LiLa2FeO6 (space group R-3), Be substituting for Fe, 1 in 4 by DFT-PBEsol (remark: not the ground state; doubtful: the cell isn't fully relaxed) => calculated maximum bandgap in the neighbourhood of the Fermi energy 0.456 eV, calculated gap between the highest occupied and lowest unoccupied levels 0.000 eV
BaSrCoWO6 (space group No. 216), neutral vacant tungsten site (VW), 40-atom cell by DFT-HSE06 (remark: not the ground state) => total magnetic moment per cell 12 μ_B, largest local magnetic moment (spin contribution) 2.737 μ_B